Simulation summary

- a free-standing (001) film of 6 cation layers cut from monoclinic (P21/c) HfO2, 2×1 cell, bare, doped with 1 La for Hf and 1 F for O per 53 Å² cell, dopants in the middle layers: r2SCAN+rVV10 (remark: not checked against measurements) distance between the closest pair of La and F atoms 2.31 Å, average change in the vectors between bonded atoms far from any dopant 0.05 Å